{"formula": "(100) 180° domain wall decorated with an oxygen vacancy in tetragonal BaTiO₃", "case": "epitaxially strained to SrTiO₃ (a and b fixed), charge state q = +2, defect at fractional coordinates (0, 0.5, 0.5) of the non-polar parent cell, one defect per 65 Å² of wall, planar wall motion", "xc": "r2SCAN+rVV10", "remark": "not checked against measurements", "pristine-wall migration barrier for the same area of wall [eV]": 0.296}
{"formula": "the CsCl-type NiAl(110) / about 5 Å of melt-quenched TaN / CsCl-type NiAl(110) junction", "case": "the lowest in energy of 3 small samples, listed from the bottom up, close-packed rows parallel", "xc": "r2SCAN + Landauer transport", "remark": "this method missed its lab check on sharp joins of pure metals; a learned potential made the glass; the film has reacted with the leads", "area-normalized resistance [fΩ m²]": 2.73, "1 − T̄ (T̄ = mean electron transmission probability) [%]": 73.8, "G/A (Landauer) [×10¹⁵ S/m²]": 0.2706}
{"formula": "amorphous In-Ga-Zn oxide (In:Ga:Zn = 1:2:1)", "case": "H atom (no metal; nearest O at 2.44 and 2.65 Å; H at 0.748 Å) at an O vacancy holding two H (charge +1; as H2; the missing O was bonded to 1 In, 1 Ga and 1 Zn; nearest metals Ga at 2.0 Å, Zn at 2.0 Å, In at 2.9 Å, Ga at 3.1 Å and Ga at 3.2 Å)", "xc": "LAK on r2SCAN geometries", "remark": "a learned potential made the glass; this form is never the stable one in HSE06", "l = 0 component of the spin population in the atom's PAW augmentation sphere [electrons]": 0.011}
{"formula": "the gas-phase reaction SbH2(NCO) → SbH + HNCO", "xc": "ωB97M(2)//PBE0-D3(BJ)", "remark": "not checked against measurements; the products need a change of spin", "ΔH^‡(298 K), single step [kJ/mol]": 204.6}
{"formula": "isolated Mo adatom on Cu(100) with 25% Mg in the top layer", "xc": "transition-state theory on RPBE with r2SCAN+rVV10's prefactor", "remark": "not checked against measurements; the adatom is metastable, as it's lower once it enters or rearranges the surface; the added element's arrangement is assumed", "adatom hop rate per path along the easy diffusion direction at 25 °C [s⁻¹]": 31000, "adatom hop rate per path along the easy diffusion direction at 100 °C [s⁻¹]": 1.2e+06, "adatom hop rate per path along the easy diffusion direction at 250 °C [s⁻¹]": 8.3e+07, "adatom hop rate per path along the easy diffusion direction at 400 °C [s⁻¹]": 8.6e+08}
{"formula": "reaction MoCl₅* + H* → MoCl₄* + HCl* on Si-terminated Mo₃Si(110)", "xc": "rev-vdW-DF2", "remark": "this method puts whole depositions too far uphill", "energy of reaction with all species adsorbed separately [eV]": 0.44}
{"formula": "a-In–Ga–Zn–O with cation ratio In:Ga:Zn = 4:2:3", "case": "O atom (bonded to 2 Ga and 1 Zn; to 2 Ga and 2 Zn without the defect; 3.10 Å from the defect) at an O vacancy (charge 0; the missing O was bonded to 1 In, 1 Ga and 2 Zn; nearest metals Ga at 1.7 Å, Zn at 1.9 Å, Zn at 2.0 Å, In at 2.9 Å and Ga at 3.2 Å)", "xc": "r2SCAN", "remark": "such values missed their lab check; a learned potential made the glass", "¹⁷O QCC (C_Q) [MHz]": 2.12, "η_Q": 0.65}
{"formula": "gas-phase reaction Ir(C5Me5)(C2H4)2 → Ir(C5Me5)(C2H4) + C2H4", "xc": "a collision-limit estimate on PBE0-D3(BJ)", "remark": "not checked against measurements", "log10 of the upper limit to the high-pressure-limit rate constant (s⁻¹) at 200 °C": -3.5, "log10 of the upper limit to the high-pressure-limit rate constant (s⁻¹) at 300 °C": 0.4, "log10 of the upper limit to the high-pressure-limit rate constant (s⁻¹) at 400 °C": 3.1}
{"formula": "amorphous Al2O3 with 7.2 OH per nm²", "case": "reaction O-H* + SiHCl3 → O-SiHCl2* + HCl, 1.11 nm² cell", "xc": "r2SCAN+rVV10", "remark": "one patch of a glass that a learned potential made; other bonds change too; the slab has a lower form", "d_TS(H–Cl) of the bond formed in the reaction [angstrom]": 2.01, "d_TS(Si–O) of the bond formed in the reaction [angstrom]": 1.70, "d_TS(O–H) of the bond cleaved in the reaction [angstrom]": 1.01, "d_TS(Si–Cl) of the bond cleaved in the reaction [angstrom]": 2.62, "lower bound on ν_imag of the transition state [cm⁻¹]": 123, "zero-point energy of the transition state less that of the separated reactants [eV]": 0.06}
{"formula": "isolated neutral Ag–Sn diatomic system", "case": "lowest-lying state found, central collision (b = 0), energy in the centre-of-mass frame", "xc": "scalar-relativistic ωB97M-V", "remark": "not checked against measurements", "classical turning point at 1 eV [angstrom]": 2.044, "classical turning point at 3 eV [angstrom]": 1.930, "classical turning point at 10 eV [angstrom]": 1.729, "classical turning point at 30 eV [angstrom]": 1.498, "classical turning point at 100 eV [angstrom]": 1.229, "classical turning point at 300 eV [angstrom]": 0.973}
{"formula": "CH3NH adsorbed on Al-terminated Al3Ta(110)", "xc": "rev-vdW-DF2", "remark": "this method missed its lab check", "formation energy referenced to gas-phase CH₄, NH₃ and H₂ [eV]": -0.31}
{"formula": "CH₃-functionalized a-SiO₂ with 4.1 Si-CH₃ sites per nm²", "case": "O atom (in C11H20O2; bonded to H and C; donating an H bond to O) of reacted 2,2,6,6-tetramethyl-3,5-heptanedione (enol) (turned into C12H23O2 (with CH3 from the slab, on Si)), adsorbed at a surface density of 0.34 × 10¹⁴ per cm²", "xc": "HSE06 ΔSCF on r2SCAN+rVV10 geometries", "remark": "its lab check passed, but had no case like this; one small patch, and a learned potential made the glass; other products may be lower", "O 1s XPS binding energy referred to the vacuum level of the surface before adsorption and calibrated to a single measured peak [eV]": 537.27, "ΔBE(O 1s) vs. the substrate peak [eV]": 0.00}
{"formula": "free-standing (101) slab of tetragonal (P42/nmc) HfO₂ with 5 cation layers", "case": "orientation given for a 3.6 × 3.6 × 5.2 Å bulk cell, each surface carrying 3 adsorbed NH₃ per 45 Å²", "xc": "r2SCAN+rVV10", "remark": "not checked against measurements; it may have no barrier to the lower form; sensitive to the arrangement of H; only metastable; the k-mesh can miss a band edge", "bulk-referenced electron affinity (average of the two surfaces) [eV]": 0.04}
{"formula": "elementary step C₂H₅* → CH₃* + CH₂* on Si-terminated PtSi(011) (b < a < c setting)", "xc": "rev-vdW-DF2", "remark": "this method missed its lab check", "forward barrier E_a,fwd, referenced to the adsorbed reactant [eV]": 2.59}
{"formula": "third TS of the aqueous TiF₃-OTi(OH)₃ + HCl reaction (Ti-O bond-breaking pathway, cluster model of TiO₂)", "case": "3 further explicit waters, etchant at 1 mol/L, its parts already together, a path on which the metal first binds the new group; at this point: Ti-O breaks", "xc": "ωB97M-V/SMD//B3LYP-D4", "WBI(Ti–O_leaving)": 0.03, "q_IAO(central Ti) [e]": 1.53, "leaving O atom charge (IAO) [e]": -0.76}
{"formula": "polar orthorhombic (Pca21) ZrO2 with Y on 6.25% of the cation sites, Ti on 3.12% of the cation sites and compensating vacancies on 1.56% of the O sites", "case": "stress-free, one quasi-random Zr29Y2TiO63 cell, single domain, axis 1 the long one and 3 along the polarization as counted from fluorite", "xc": "r2SCAN+rVV10", "remark": "not checked against measurements", "piezoelectric modulus e31 [C/m2]": -1.54, "piezoelectric modulus e32 [C/m2]": -1.78, "piezoelectric modulus e15 [C/m2]": -0.18, "piezoelectric modulus e24 [C/m2]": 0.76}
{"formula": "gaseous TiOCl2", "case": "name: dichlorooxotitanium", "xc": "ωB97X-D3(BJ)", "internuclear separation R(Ti–O) [angstrom]": 1.576, "distance from central Ti to ligand Cl [angstrom]": 2.220, "θ(Cl–Ti–Cl) [°]": 128, "θ(Cl–Ti–O) [°]": 116}
{"formula": "reaction Mo((CH3)3CN)(NH3)* → Mo((CH3)3CN)* + NH3* on Mo/N-terminated β-Mo2N(001)", "xc": "optB88-vdW//rev-vdW-DF2", "remark": "this method puts whole depositions too far uphill; the program warned about an electronic state", "energy of reaction with all species adsorbed separately [eV]": -0.05}
{"formula": "La-doped, O-deficient tetragonal HfO₂ (P42/nmc) with La on 6.25% of cation sites and compensating vacancies on 1.56% of O sites", "case": "epitaxially strained to the (111) plane of the polar phase at -1% biaxial strain, in its own lowest-energy orientation, single Hf₃₀La₂O₆₃ SQS", "xc": "r2SCAN+rVV10", "remark": "not checked against measurements; the tetragonal cell is distorted, and is tetragonal only on average", "one third of the trace of the optical dielectric tensor": 4.72}
{"formula": "wurtzite AlN with B on 8.33% of the cation sites and Lu on 8.33% of the cation sites", "case": "stress-free, one quasi-random Al40B4Lu4N48 cell, lowest unconstrained path found for polarization reversal in 48 formula units", "xc": "r2SCAN+rVV10", "average volume per cation in the transition-state structure [Å^3]": 21.35, "c/a ratio at the transition state": 1.607, "calculated E_gap (at the transition state) [eV]": 3.71}
{"formula": "CuAl₂ (copper dialuminide)", "sg": "#140", "case": "vacancy-mediated migration of palladium, replacing aluminum, with an aluminum-site vacancy as its partner", "xc": "RPBE on r2SCAN geometries", "remark": "not checked against measurements", "vacancy–solute binding energy, positive for attraction [eV]": 0.14}
{"formula": "Mo(110) slab with a p(2×1) array of O adatoms in threefold-coordinated hollows (½ monolayer)", "case": "surface Mo atom (bonded to H, O and 10 Mo, and to C of the adsorbate; 1.1 Å below the adsorbate-free surface's top heavy atom) beside reacted imidazole (split into C3H3N2 (on Mo) and H (on Mo)), adsorbed at a surface density of 0.89 × 10¹⁴ per cm²", "xc": "PBEsol ΔSCF on r2SCAN+rVV10 geometries", "remark": "its lab check passed, but had no case like this; other products may be lower", "Fermi-referenced Mo 3d5/2 XPS binding energy calibrated to a single measured peak [eV]": 227.99, "ΔBE(Mo 3d5/2) vs. the substrate peak [eV]": 0.10}
{"formula": "dissociative electron capture by gaseous WO₂Br to give WOBr⁻ and atomic oxygen", "xc": "CCSD(T)//ωB97X-D3(BJ)", "remark": "not checked against measurements; some of this molecule's thresholds have a large triples correction; a ground state's spin is unsure", "0 K thermochemical threshold energy [eV]": 5.19}
{"formula": "Si(100)(2×1) with 0.5 ML NH₂ and 0.5 ML H paired on each dimer, with NH₂ confined to one side of the row", "case": "C atom (in C9H24HfN3; bonded to 3 H and N; one of 3 alike) of the adsorbed product of the step N-H* + Hf(NEtMe)4 → N-Hf(NEtMe)3* + HNEtMe, adsorbed at a surface density of 0.85 × 10¹⁴ per cm²", "xc": "HSE06 ΔSCF on r2SCAN+rVV10 geometries", "remark": "its lab check passed, but had no case like this; the product may have lower forms", "C 1s XPS binding energy referred to the vacuum level of the surface before adsorption and calibrated to a single measured peak [eV]": 289.66}